Simulation summary

Crystal	System	Method	Remark	Result
F-43m BN(110) on F-43m CdTe(110)	-	r2SCAN+rVV10 with HSE06 band edges	-	barrier height for holes going from the film to the substrate -2.11 eV; barrier height for electrons going from the substrate to the film 2.39 eV
Ir/amorphous SiO2 gate stack	-	r2SCAN with HSE06 band edges	a learned potential made the glass; doubtful	hole injection barrier 4.351 eV
Ni(111) deposited on NaCl(001)	-	r2SCAN+rVV10	-	interfacial separation 2.69 angstrom
monolayer In2Se3-oct stacked on monolayer PtSe2	-	r2SCAN+rVV10 with HSE06 band edges	this method failed a lab check: barrier for holes	barrier height for holes going from the bottom layer to the top layer 0.941 eV
SrTiO3/K0.5Na0.5Ta0.5Nb0.5O3 on K0.5Na0.5Ta0.5Nb0.5O3(001)	-	a dielectric-dependent hybrid with spin–orbit coupling	this method failed a lab check: barrier for electrons	barrier height for electrons going from the first layer to the second layer -0.305 eV
fcc Pt(111)/tetragonal TiAl(101)	-	r2SCAN+rVV10	-	W_sep 5.95 J m⁻²; shortest film–substrate distance 2.58 angstrom; contact potential difference 1.40 eV
Rh(001) deposited on La-terminated La2SiO5(010)	-	r2SCAN+rVV10 with HSE06 band edges	-	electron injection barrier 2.91 eV
Pd(111) deposited on Zr-terminated SrZrO3(101)	-	r2SCAN+rVV10 with HSE06 band edges	-	electron injection barrier 2.65 eV
crystalline NbOs/amorphous HfO2 gate stack, with 7 interfacial O atoms per nm²	-	r²SCAN	a learned potential made the glass	Φ_m of the separated electrode 5.090 eV; unrelaxed work of separation 3.079 J m⁻²
orthorhombic PtSi(101)/cubic SiGe(110)	-	r2SCAN+rVV10	-	shortest film–substrate distance 2.38 angstrom; potential step due to the interface dipole 0.03 eV
rhombohedral HgIn(11-20)/half-Heusler HoNiSb(110)	-	r2SCAN+rVV10	-	shortest film–substrate distance 2.55 angstrom; potential step due to the interface dipole 0.38 eV
hexagonal Ti2GaC(0001)/cementite-type Cr3C(010)	-	r2SCAN+rVV10	-	W_sep 5.66 J m⁻²; shortest film–substrate distance 2.50 angstrom; contact potential difference 0.06 eV
Ag/GaAs(110) stack	-	r²SCAN	-	specific interface energy γ_i 0.90 J m⁻²
Ca3Al/amorphous SiO2 gate stack	-	r2SCAN with HSE06 band edges	a learned potential made the glass; doubtful	hole injection barrier 6.342 eV
Si0.5Ge0.5/Si(111) heterojunction with P on an interfacial Ge or Si site	0.65×10¹⁴ per cm²	r²SCAN	the alloy is an ordered stand-in	solute segregation energy ΔE_seg referenced to a bulk-like site in Si 0.01 eV; interfacial segregation energy relative to bulk Si0.5Ge0.5 -0.03 eV
cubic BaF2(110)/1L-MoTe2	-	r2SCAN+rVV10	an idealized interface; this method failed its lab check	inverse areal capacitance of the interface with ions free to relax 7.0 m²/F; interface contribution to EOT (relaxed ions) 2.4 angstrom
YInO3/SrTi0.75Sn0.25O3 heterostructure, strained to PrScO3 (001)	-	a dielectric-dependent hybrid with spin–orbit coupling	-	barrier height for holes going from the first layer to the second layer 0.086 eV; calculated band gap of the first layer 4.770 eV; calculated band gap of the second layer 3.712 eV
rhombohedral Bi(01-15)/cubic CaTe(100)	-	r2SCAN+rVV10	-	shortest film–substrate distance 3.30 angstrom; potential step due to the interface dipole 0.16 eV
chalcopyrite CuBS2(110)/tetragonal LaCuOS(001)	-	r2SCAN+rVV10	-	W_sep 0.75 J m⁻²; shortest film–substrate distance 2.18 angstrom; potential step due to the interface dipole 0.39 eV
TiSi/Si(111) stack, with Al segregated at the interface	-	r2SCAN with HSE06 band edges	this method failed its lab check	electron injection barrier 0.53 eV; hole injection barrier 0.59 eV
monolayer PdSe2 stacked on monolayer WSeS	-	HSE06 with r2SCAN's spin-orbit shift	-	calculated band gap of the bottom layer 1.904 eV; calculated band gap of the top layer 2.252 eV
Ccce AuSn4(001) on Fm-3m RbBr(100)	-	r2SCAN+rVV10	-	shortest film–substrate distance 3.43 angstrom; potential step due to the interface dipole 0.70 eV
monoclinic Al2O3(100)/cubic Fe(100)	-	r2SCAN+rVV10	this method missed its lab check	film electronic permittivity (out-of-plane) 3.02
Au(111) on CoSi(001) (FeSi structure)	-	r2SCAN+rVV10	-	W_sep 2.52 J m⁻²; work of adhesion (lesser of the work of separation and twice the metal surface energy) 2.45 J m⁻²; interfacial separation 1.96 angstrom
film of amorphous Ti0.6Hf0.4O1.45N0.36 on 4H-SiC	-	r2SCAN with hybrid band edges	a learned potential made the glass	VBO (hole barrier) 1.067 eV
fcc Au(110)/chalcopyrite CuAlTe2(110)	-	r2SCAN+rVV10 with HSE06 band edges	this method failed a lab check: a barrier's change between two metals on one substrate	electron injection barrier 1.49 eV; hole injection barrier 0.62 eV
monoclinic Nb2O5(100)/chalcopyrite AgAlTe2(101)	-	r2SCAN+rVV10	-	W_sep 0.59 J m⁻²; shortest film–substrate distance 1.73 angstrom; potential step due to the interface dipole -0.53 eV
Nb5Si3 on AlSb(110)	-	r2SCAN with HSE06 band edges	this method failed its lab check	electron injection barrier 0.78 eV; hole injection barrier 0.79 eV
TaNi2Ga/diamond(111) stack	-	r²SCAN	-	specific interface energy γ_i 3.05 J m⁻²
Rh(111) deposited on O-terminated PtCoO2(0001)	-	r2SCAN+rVV10	-	W_sep 3.15 J m⁻²; work of adhesion (lesser of the work of separation and twice the metal surface energy) 3.15 J m⁻²; contact angle 80 °; interfacial separation 1.99 angstrom
tetragonal AgInS2(101)/hexagonal WSe2(0001) heterostructure	-	r2SCAN+rVV10 with HSE06 band edges	-	barrier height for holes going from the film to the substrate -0.86 eV; barrier height for electrons going from the substrate to the film -0.82 eV
In(101)/1L-ZrSe3 junction	-	r2SCAN+rVV10 with HSE06 band edges	the sheet didn't stay whole; this method failed a lab check: a barrier's change between two contacts, against spectra	electron injection barrier 0.36 eV; hole injection barrier 0.864 eV